* B24 Pt1 Ru15 (P3m1, no. 156): DFT-r2SCAN shear modulus μ 169 GPa, E-modulus 429 GPa
* Ba5 In4 S7 Te4 (Imm2, no. 44): r2SCAN+rVV10 shear modulus μ 17 GPa, E-modulus 44 GPa